Calculated properties

Q: What does DFT-r2SCAN give for BaO<sub>2</sub>Se<sub>2</sub>SrZn<sub>2</sub> [P3m1] (temperature: 300 K)?
A: The frequency at which the normalised accumulated lattice thermal conductivity for 100 nm crystallites reaches 50% is 67 cm^-1 and the frequency at which the normalised accumulated lattice thermal conductivity for 100 nm crystallites reaches 90% is 147 cm^-1.

Task: estimate the HSE06+SOC result for monoclinic GaTe [C2/m].
Answer: electrical conductivity per relaxation time σ/τ of the undoped material in its most conductive direction at 900 K 0.00052 ×10¹⁸ per Ω m s, undoped σ/τ along the second-best conducting axis at 900 K 0.00047 ×10¹⁸ per Ω m s and σ<sub>3</sub>/τ (undoped, 900 K) 0.00018 ×10¹⁸ per Ω m s

Task: estimate the r2SCAN+rVV10 and r2SCAN result for GaInSe<sub>3</sub> [Cmc2<sub>1</sub>].
Answer: band center of the strongest IR absorption 173 cm^-1, intensity of the strongest infrared line 227 km/mol, total IR intensity 1094 km/mol and highest polar LO phonon frequency 293 cm^-1

Q: What does DFT-r2SCAN give for N<sub>4</sub>SrWZn<sub>2</sub> [I-42m] (temperature: 300 K)?
A: The cubic-to-harmonic force ratio in percent at classical thermal displacements is 16, the % of heat-carrying phonon scattering from 4ph processes is 9 and the percentage of κ<sub>lat</sub> carried by phonon coherences is 4.

Q: What does r2SCAN+rVV10 and HSE06 give for C<sub>4</sub>H<sub>4</sub>MnN<sub>8</sub>O<sub>2</sub> [P2<sub>1</sub>/c]?
A: The static dielectric constant is 5.9.

Task: estimate the DFT-r2SCAN result for LuO<sub>3</sub>Y [C2].
Answer: 11 component of the elastic stiffness tensor in Voigt notation 256 GPa, 12 component of the elastic stiffness tensor in Voigt notation 118 GPa, 13 component of the elastic stiffness tensor in Voigt notation 96.6 GPa, 22 component of the elastic stiffness tensor in Voigt notation 235 GPa, 23 component of the elastic stiffness tensor in Voigt notation 118 GPa and 33 component of the elastic stiffness tensor in Voigt notation 256 GPa

Q: What does HSE06+SOC give for positive charge carriers (holes) in AgAsIn<sub>2</sub>Te<sub>2</sub> [I-4m2]?
A: The thermopower at 900 K for a doping level of 1e+18 cm⁻³ is -87 μV K⁻¹, the thermopower at 900 K for a doping level of 1e+19 cm⁻³ is 338 μV K⁻¹, the thermopower at 900 K for a doping level of 1e+20 cm⁻³ is 237 μV K⁻¹ and the thermopower at 900 K for a doping level of 1e+21 cm⁻³ is 108 μV K⁻¹.

Q: What does DFT-r2SCAN give for wurtzite TeZn?
A: The dimensionless Fröhlich hole–LO-phonon coupling strength is 0.51 and the electron Fröhlich coupling constant is 0.24.